Calculated properties

[DFT-r2SCAN] YSc2O4 (yttrium scandium oxide) in Cmcm, (131) slab: γ_surf = 1.29 J/m2
[r²SCAN+rVV10] (110)-oriented Al2SiTe surface in I-42d: γ_surf = 0.84 J/m2
[r²SCAN+rVV10] (150)-oriented intermetallic LaSnBi surface in Cmcm: γ_surf = 0.92 J/m2
[DFT-r2SCAN] NbMnSi (niobium manganese silicide) in P-62m, (10-11) slab: γ_surf = 2.53 J/m2
[DFT-r2SCAN] La3YO6 (lanthanum yttrium oxide) in R-3, (0001) slab: γ_surf = 1.04 J/m2
[DFT-r2SCAN] (100)-oriented K2ZnSiTe4 surface in I-42m: γ_surf = 0.22 J/m2
[DFT-r2SCAN] Ti4BN2 in Cmcm, (001) surface: γ_surf = 2.68 J/m2
[DFT-r2SCAN] (311)-oriented intermetallic Y5Au2 surface in C2/c: γ_surf = 1.14 J/m2
[DFT-r2SCAN] (221)-oriented intermetallic Fe13Pt3 surface in Pm-3m: γ_surf = 2.42 J/m2
[DFT-r2SCAN] (302)-oriented Na2BSO4F3 surface in P-1: γ_surf = 0.26 J/m2
[DFT-r2SCAN] La2Cu6P5 (lanthanum copper phosphide) in I4/mmm, (105) slab: γ_surf = 0.85 J/m2
[DFT-r2SCAN] (100)-oriented intermetallic Y3Cu surface in Pnma: γ_surf = 1.10 J/m2
[DFT-r2SCAN] (311)-oriented intermetallic LaMgNi4 surface in F-43m: γ_surf = 1.46 J/m2
[DFT-r2SCAN] Ca2Ga7Ge (calcium gallium germanide) in P-4m2, (112) slab: γ_surf = 0.58 J/m2
[r²SCAN+rVV10] Ca2IrO5 (calcium iridium oxide) in Pnma, (001) slab: γ_surf = 1.01 J/m2
[r²SCAN+rVV10] (0001)-oriented palmierite-type Ba3Nb2O8 surface: γ_surf = 0.86 J/m2